Calculated properties

crystal & case & functional & remark & O 1s XPS peak position on a binding-energy scale zeroed at the adsorbate-free surface's vacuum level and calibrated with one measured line [eV] & O 1s BE shift from the substrate signal [eV] & O 1s initial-state shift vs. the substrate line [eV] & O 1s final-state shift vs. the substrate line [eV] \\
\hline
α-cristobalite SiO₂(101) with 4.9 Q³ silanols/nm² & O atom (in C7H5O2Ru; bonded to C; one of 2 alike) of the adsorbed product of the step O-H* + RuCpEt(CO)2 → O-Ru(C5H5)(CO)2* + C2H6, 0.61 nm⁻² coverage & r²SCAN ΔSCF on r²SCAN+rVV10 geometries & its lab check passed, but had no case like this; the product may have lower forms & 539.54 & 1.57 & 2.16 & -0.59 \\
monoclinic HfO₂(1̄11) hydroxylated to 2.3 bridged and 2.3 terminal OH groups/nm² & surface O atom (bonded to 2 H and Hf; donating an H bond to Br; 0.4 Å above the adsorbate-free surface's top heavy atom) beside reacted HBr (split into Br (on Hf) and H (on O)), 0.76 nm⁻² coverage & r²SCAN ΔSCF on r²SCAN+rVV10 geometries & its lab check passed, but had no case like this; other products may be lower & 538.59 & 3.39 & 1.56 & 1.83 \\